First-principles data

HSE06+D3 gives tetragonal ordered MgTe0.75Se0.25 in P-4m2, no. 115 a calculated band gap of 3.16 eV.

DFT-HSE06 predicts that orthorhombic Sn2ZnO5 in Cmcm, no. 63 has a calculated band gap of 2.81 eV.

vdW-DF3-opt2 gives triclinic CsSbCl4 in P-1, no. 2 a calculated band gap of 3.19 eV.

r2SCANh predicts that SrIn2As2 in P63/mmc has a calculated band gap of 0.43 eV.

DFT-HSE06 predicts that Pb2MgO5 in Cmcm has a calculated band gap of 1.44 eV.

DD-RSH-CAM gives cubic TiMg6O8 in Fm-3m, no. 225 a calculated band gap of 7.76 eV.

r2SCAN+rVV10 gives monoclinic Sc5Se7 in C2/m, no. 12 a calculated band gap of 0.00 eV.

GW (G0W0@r2SCAN) predicts that triclinic BeLiBO3 in P-1, no. 2 has a calculated band gap of 9.90 eV.

DFT-HSE06 gives Tl3NdS3 in P21/m (remark: 4f levels left out) a calculated band gap of 1.71 eV.

DFT-HSE06 predicts that hexagonal In2CaP2 in P6_3/mmc, no. 194 has a calculated band gap of 1.12 eV.

DD-RSH-CAM with spin-orbit coupling predicts that rhombohedral Nb2Sr3O8 in R-3m, no. 166 has a calculated band gap of 7.42 eV.

DFT-PBEsol gives rhombohedral CdCN2 in R-3m, no. 166 a calculated band gap of 2.29 eV.

r2SCAN+U gives Ni8Rh15VO32 in Cm a calculated band gap of 0.90 eV.

B3LYP predicts that rhombohedral Ga31O48B in R3, no. 146 has a calculated band gap of 4.43 eV.

DFT-r2SCAN predicts that monoclinic Ca3TeO6 in P2_1/c, no. 14 has a calculated band gap of 4.35 eV.

DFT-HSE06 gives rhombohedral Cs2ZrB2O6 in R-3m, no. 166 a calculated band gap of 5.19 eV.